Computed values

| crystal | system | method | remark | shortest Hf-O bond distance [Å] | maximum Hf–O bond length [Å] | d(Hf–O_ads) [Å] |
|---|---|---|---|---|---|---|
| bare m-HfO2(001) surface | surface Hf atom (bonded to 4 O, and to O of the adsorbate; 0.8 Å below the adsorbate-free surface's top heavy atom) beside intact adsorbed MoO2Cl2, coverage 0.95 × 10¹⁴ cm⁻² | r2SCAN+rVV10 | the surface is metastable, as it has a lower form; partly dissociated, with a bond stretched by over 18%; at best metastable, as a reacted form is lower; a bond of the surface opens | 1.91 | 2.20 | 2.03 |